First-principles data

HSE gives rhombohedral Ca2BiBr in R-3m, rhombohedral a calculated least direct gap of 1.08 eV.
HSE predicts that rhombohedral Ba2PI in R-3m, rhombohedral has a calculated least direct gap of 1.91 eV.